First-principles data

silicon (100) surface in the 2×1 reconstruction with one chlorine atom bonded to each dimer atom, C atom (in C4H11O3P; bonded to 2 H, C and P) of reacted BuPO3H2 (bonded to the surface, from which Cl came loose), surface coverage 0.42 nm⁻² by HSE06 ΔSCF on r²SCAN+rVV10 geometries (remark: not checked against measurements; other products may be lower) → core-level C 1s binding-energy shift (relative to C bonded to 2 H, C and P in gaseous BuPO3H2) 0.30 eV
Si dangling bond back-bonded to three Si atoms near the HfSiO4/Si(001) interface, 0.6 Å into the Si from interface 1, the upper (001) face of Si against HfSiO4, total charge 0, reaction: among the atoms of Si• + HCl, a step that breaks Cl-H and forms Si-H by r2SCAN meta-GGA (remark: one path at one site in one model; a more direct path may be much lower; not checked against measurements) → ETS relative to neutral DB + HCl(g) 0.52 eV
In-Ga-Zn oxide (amorphous, 1:2:1 metal atomic ratio), O atom (bonded to 1 In and 2 Ga; to 1 In, 2 Ga and 1 Zn without the defect; 2.64 Å from the defect) at an O vacancy (charge +2; the missing O was bonded to 2 In, 1 Ga and 1 Zn; nearest metals In at 2.3 Å, In at 2.5 Å, Ga at 2.5 Å, Zn at 2.5 Å and In at 3.3 Å) by LAK on r²SCAN geometries (remark: such values missed their lab check; a learned potential made the glass) → ¹⁷O quadrupole coupling C_Q (eQV_zz/h) 3.97 MHz
GeSe in non-crystalline form, reaction Ge-Ge + HCl → Ge-Cl + H-Ge of one molecule with one Ge-Ge bond, one 2.5 Å bond taken as representative, with the attacked Ge bonded to 3 Se and 1 Ge and the leaving Ge bonded to 4 Ge at angles of 82°, 107° and 112° to the bond by transition-state theory on r²SCAN+rVV10 (remark: not checked against measurements; a learned potential made the glass; other bonds change too; no tunnelling or back reaction) → log10 of the pre-exponential factor in s⁻¹ at 25 °C, including the zero-point contribution 14.5, log₁₀ of the elementary-step rate constant in s⁻¹ once the molecule has reached the bond, at 400 °C 5.8, log₁₀ k_eff (effective rate per bond in s⁻¹, equilibrium with 1 bar gas, 400 °C) -6.1, log10 of the pre-exponential factor in s⁻¹ at 400 °C, including the zero-point contribution 13.9, log₁₀ of the elementary-step rate constant in s⁻¹ once the molecule has reached the bond, at 900 °C 9.1, log₁₀ k_eff (effective rate per bond in s⁻¹, equilibrium with 1 bar gas, 900 °C) -0.8
4H-SiC in P63mc, Mg on Si's site next to interstitial C, 4H polytype, charge +1, spin 1/2, on the quasi-cubic site of Si, about Cs symmetry, nucleus: C with 1 C at 1.52 Å and 3 Si at 1.91 to 1.95 Å, 1.52 Å from the atom with the most spin by HSE06 hybrid DFT → isotropic HFCC for ¹³C -3.12 MHz, ¹³C anisotropic hyperfine parameter b (A∥ = a + 2b) 7.22 MHz, Voronoi atomic spin population ρ 0.065 electrons, atomic p spin population ρp (PAW sphere) 0.023 electrons
Ge at the Ru(0001)/Ta-terminated WC-type TaN(0001) coincidence interface, one impurity atom per 1.01 nm², near-coincidence match of 16:13 surface cells, in-plane rotation 13.9°, misfit accommodated by straining TaN 2.2% and 2.2% by r2SCAN meta-GGA (remark: this method missed its lab check; an idealized interface, with no sites tried inside the TaN; the host has moments that may be an artifact; the conductor would break within itself first) → Rice-Wang embrittlement energy per solute atom, signed negative for embrittlers and positive for cohesion enhancers, solute ending up on the TaN fracture surface -0.82 eV, change in interfacial work of separation ΔW_sep per area, solute on the TaN side after fracture -0.13 J/m2
[MoO2(C4H4O5)(OH)(H2O)]⁻ in aqueous solution, distorted octahedral, singlet, ligand bound by 1 alcohol O and 1 carboxyl O, protonated at carboxyl O; ligand, in any protonation state: L-malate by B3LYP-D4/C-PCM with no outer waters → r(O–H) for the most positive H 0.977 Å, ZPVE 348.1 kJ mol⁻¹, coordination number of molybdenum 6
a shorted capacitor of wurtzite Al0.67Sc0.33N (0001) between Ti-ended TiN(111) electrodes, 8 cation planes thick, ordered alloy with zigzag chains of the rarer cation, rock-salt TiN strained to fit the film, abrupt single-domain model, polarized from bottom to top, with one added H atom in the bottom electrode, one per 55 Å², neutral cell by r²SCAN+rVV10 (remark: not checked against measurements; the electrode is strained by up to 5.6%) → formation energy of the added H, relative to H2 at 0 K, uncorrected 2.57 eV, ΔNe (Bader, defect to bottom electrode's own atoms) -0.19, defect-induced Bader electron gain of the top electrode's own atoms -0.12, Bader charge of the added H -0.34 e, depth of the added H past the electrode's first metal plane 2.85 Å
gaseous As(NH2)(OtBu)2, name: aminobis(tert-butoxy)arsine by G0W0@ωB97X-D3(BJ)//ωB97X-D3(BJ) → binding energy of occupied level 7 counted down from the HOMO, degenerate levels counted once 12.4 eV, binding energy of occupied level 8 counted down from the HOMO, degenerate levels counted once 12.7 eV, binding energy of occupied level 9 counted down from the HOMO, degenerate levels counted once 13.1 eV, binding energy of occupied level 10 counted down from the HOMO, degenerate levels counted once 13.3 eV, binding energy of occupied level 11 counted down from the HOMO, degenerate levels counted once 14.0 eV, binding energy of occupied level 12 counted down from the HOMO, degenerate levels counted once 14.3 eV
free-standing ZrO2 slab (parent phase: polar orthorhombic Pca21, orientation: (001), cation layers: 6), polar c axis, 1×2 cell, 2 OH⁻ on the P+ face and 2 H⁺ on the P− face, 2 Gd_Zr + 1 V_O per 53 Å² cell, Gd in the outermost cation layer of the P+ face by r²SCAN on r²SCAN+rVV10 geometries (remark: not checked against measurements; includes a lasting rearrangement of the host) → dissolution energy of bixbyite Gd2O3 with displaced host cations forming monoclinic ZrO2 -0.316 eV per Gd
ZrO2:Eu (Pca2₁, 6.25% cation-site substitution, 1.56% of O sites vacant for charge balance), cell and ions relaxed to zero stress, single Zr30Eu2O63 SQS cell by DFT (PBEsol) (remark: not checked against measurements) → VRH bulk modulus 206 GPa, VRH shear modulus 92 GPa
amorphous Al2O3 with 7.2 OH groups per square nanometer, reaction O-H* + TiCl4 → O-TiCl3* + HCl (first ligand exchange), 1.11 nm² simulation cell by r²SCAN+rVV10 (remark: one patch of a glass that a learned potential made; other bonds change too) → net Bader charge of the reacting O atom at the saddle point -1.32 e, net Bader charge of the reacting H atom at the saddle point 0.57 e, net Bader charge of the reacting Ti atom at the saddle point 2.11 e, net Bader charge of the reacting Cl atom at the saddle point -0.69 e
ZnO(0001) (wurtzite, hydroxylated, 5.6 bridging OH/nm²), surface Zn atom (bonded to 4 O, and to Cl of the adsorbate; 1.2 Å below the adsorbate-free surface's top heavy atom; one of 2 alike) beside reacted Cl2 (split into Cl (on Zn) and Cl (on O and Zn)), surface coverage 0.92 nm⁻² by r²SCAN ΔSCF on r²SCAN+rVV10 geometries (remark: its lab check passed, but had no case like this; the slab has an unscreened polarization field; the slab's own field lowers the top's lines by roughly 0.2 eV against the substrate's; other products may be lower) → Zn 2p3/2 core-level shift with respect to the substrate line 0.21 eV, ΔBE_initial(Zn 2p3/2) vs. substrate peak -0.05 eV
baddeleyite (ZrO2), Cl_O–Si_Zr pair, charge 0, spin 1/2, on the O site with 3 Zr at a mean 2.09 Å, about C1 symmetry, nucleus: O with 4 Zr at 2.14 to 2.30 Å, 3.83 Å from the atom with the most spin by r²SCAN on HSE06 geometries (remark: this charge is never the stable one; in a test radical the isotropic part was over 25% off the all-electron value) → ¹⁷O A_iso -3.04 MHz, axial component of the ¹⁷O hyperfine tensor, (A∥ − A_iso)/2 -3.07 MHz
reaction Rh(C2H4)2(Cp)* → Rh(cyclo[CCHCHCHCH])(C2H4)2* + H* on Rh(211) precovered with 7.9 O per nm², periodic surface cell of 1.78 square nanometres by optB88-vdW//rev-vdW-DF2 (remark: the same calculation in rev-vdW-DF2 missed its lab check on clean surfaces' barriers; the barrier may be too high, as the path starts above the reactants' lowest state) → apparent activation barrier, referenced to the gas-phase reactant 0.07 eV
clean AlN(10-10), N atom (in C2H6N; bonded to 2 C, and to Al of the surface) of reacted Sn(NMe2)4 (split into C4H12N2Sn (on Al and N), C2H6N (on Al and N) and C2H6N (on Al)), surface coverage 0.59 nm⁻² by r²SCAN+rVV10 (remark: other products may be lower) → min. N-C bond distance 1.45 Å, maximum N–C bond length 1.46 Å, adsorbate–substrate bond distance d(N–Al) 1.87 Å, height h above the top non-H atom of the adsorbate-free slab 1.9 Å